DFT results

r2SCAN meta-GGA gives CoAgAl2 (space group Cmme) a density of 6.680 g/cm³, a mean distance to the nearest neighbour of 2.498 Å, a lattice constant a of 5.211 Å, a lattice constant b of 8.030 Å, a lattice constant c of 5.246 Å and a mean distance from Ag to its 8 nearest neighbours of 2.619 Å.

HSE06 hybrid DFT gives Cu2SiS3(100) (space group Cmc2_1) (16.2 Å thick) a mean distance to the nearest neighbour of 2.167 Å, a distance between the film's outermost nuclei of 14.65 Å and a shortest distance between two atoms of 2.075 Å.

PET-MAD-S 1.6 (machine-learned potential) gives RhAuGa3 (space group C2/m) (remark: doubtful; without LO-TO splitting) a highest zone-center phonon frequency of 294 cm⁻¹.

r2SCAN meta-GGA predicts that AgCu4Zn5 (space group P4/mmm) has a formation energy of -0.09 eV per atom.

DFT-LDA gives Pd6Se7Cl (space group Pm) (pair in the far arrangement) (remark: doubtful: it includes the strain energy of another functional's geometry) an interaction energy of the pair (negative for attraction) of -0.047 eV.

DFT (PBEsol) gives 2H-indium arsenide a bulk modulus of 56 GPa. As measured, InAs (4-coordinated, F-43m) has a bulk modulus of 59.2 GPa.

BEEF-vdW gives Y4SeS2(11-20) (space group R-3m) (5.8 Å thick) a work function of 3.08 eV.

vdW-DF-cx gives VWC2 (space group P4/mmm) a density of states within about 0.4 eV of the Fermi level of 0.574 states/eV per atom.

DFT-LDA predicts that a 2D sheet of At2Br (space group C2) (thickness 1 layer) has a hole mass (harmonic mean over directions) of 0.766 m_e.

WC predicts that In2TeS5 (space group P1) has a computed band gap of 1.70 eV.

r2SCANh predicts that the point defect P_S (site 1 of 2) in Zn3S2Te (space group Cc) (1 out of 12) has a computed widest gap near the Fermi level of 2.257 eV and a computed gap between filled and empty levels of 0.000 eV.

BLYP predicts that Ru2Al3 (space group I4/mmm) has a density of states within about 0.2 eV of the Fermi level of 0.276 states/eV per atom.